Computed values

aqueous Si(OSiH<sub>3</sub>)<sub>3</sub>-NHSiH<sub>3</sub> + HF reaction (Si–N cleavage, silicon oxynitride cluster model), 3 additional explicit water molecules, 1 M etchant, associative mechanism by r2SCAN-D4/SMD//B3LYP-D4 (remark: this method missed its lab check; the change with temperature is unreliable; ωB97M-V's Si-N barriers are far below those from measured etch rates) -> log10(k<sub>Eyring</sub>/s⁻¹) per bond at 80 °C with 1 mol/L etchant 3.5
slab model of the orthorhombic Pca21 ZrO<sub>2</sub> (110) surface (free-standing, 12 cation layers), bare slab, polar direction along c by r2SCAN+rVV10 (remark: the same calculation in HSE06 missed its lab check; the k-mesh can miss a band edge) -> E<sub>vac</sub> − E<sub>VBM</sub>(bulk) averaged over both surfaces 6.11 eV
helium–tungsten neutral-atom pair in isolation, b = 0 trajectory on the lowest electronic state found, as a function of relative translational energy by scalar-relativistic ωB97M-V (remark: not checked against measurements; lacks spin-orbit coupling, which matters here) -> minimum interatomic separation R<sub>min</sub> in a collision at 1 eV 1.744 Å, minimum interatomic separation R<sub>min</sub> in a collision at 3 eV 1.418 Å, minimum interatomic separation R<sub>min</sub> in a collision at 10 eV 1.158 Å, minimum interatomic separation R<sub>min</sub> in a collision at 30 eV 0.920 Å, minimum interatomic separation R<sub>min</sub> in a collision at 100 eV 0.666 Å
adsorbed layer of Si atoms on Co/Si-terminated CoSi<sub>2</sub>(110), surface cell area 1.21 nm² by optB88-vdW//rev-vdW-DF2 (remark: not checked against measurements; at best metastable in rev-vdW-DF2) -> average formation energy per adsorbed species at 16.5 per square nanometre, relative to SiH<sub>4</sub> and H<sub>2</sub> in the gas phase -0.08 eV